{"compound": "amorphous In-Zn oxide (In:Zn = 5:1)", "system": "O atom (bonded to 3 In and 1 Zn; to 3 In without the defect; 3.32 Å from the defect) at interstitial H (charge -1; as H on metal; nearest metals In at 1.9 Å, In at 2.0 Å, Zn at 2.7 Å, In at 2.9 Å and In at 3.5 Å)", "method": "r2SCAN", "remark": "such values missed their lab check; a learned potential made the glass; usually not the lowest form at this charge; includes a lasting rearrangement of the glass", "¹⁷O quadrupole coupling constant (C_Q) [MHz]": -3.14, "EFG tensor asymmetry": 0.61}
{"compound": "amorphous Ga-Zn-O with Ga:Zn = 2:1", "system": "O atom (bonded to 2 Ga and 1 Zn; 2.84 Å from the defect) at an O vacancy with two H 3.4 and 5.8 Å away (charge +2; as one H on metal and a hydroxyl; the missing O was bonded to 2 Ga and 1 Zn; the metals nearest to the vacant site are Ga at 1.7 Å, Ga at 2.0 Å, Zn at 2.2 Å, Ga at 3.3 Å and Zn at 3.4 Å)", "method": "r2SCAN", "remark": "such values missed their lab check; a learned potential made the glass; includes a lasting rearrangement of the glass", "¹⁷O quadrupole coupling constant (C_Q) [MHz]": 5.90, "EFG tensor asymmetry": 0.50}
{"compound": "amorphous In-Zn-O with In:Zn = 1:2", "system": "O atom (neighbours In at 2.05 Å (which has 4 O), In at 2.20 Å (6 O), In at 2.45 Å (6 O), In at 2.49 Å (6 O); 2.19 Å from the defect) at an O vacancy (charge +2; the missing O was bonded to 2 In and 2 Zn; nearest metals In at 2.2 Å, Zn at 2.2 Å, In at 2.3 Å, Zn at 2.8 Å and Zn at 3.4 Å)", "method": "r2SCAN", "remark": "such values missed their lab check; a learned potential made the glass", "¹⁷O quadrupole coupling constant (C_Q) [MHz]": 4.74, "EFG tensor asymmetry": 0.46}
{"compound": "amorphous In-Ga-O with In:Ga = 1:2", "system": "O atom (bonded to 4 Ga; 2.85 Å from the defect) at an O vacancy holding one H (charge -1; as H on metal; the missing O was bonded to 1 In and 2 Ga; nearest metals Ga at 1.6 Å, In at 1.7 Å, Ga at 2.1 Å, Ga at 3.2 Å and Ga at 3.8 Å)", "method": "r2SCAN", "remark": "such values missed their lab check; a learned potential made the glass; metals trap two of the electrons, and in HSE06 such forms are almost never as stable as charge +1", "¹⁷O quadrupole coupling constant (C_Q) [MHz]": -2.69, "EFG tensor asymmetry": 0.69}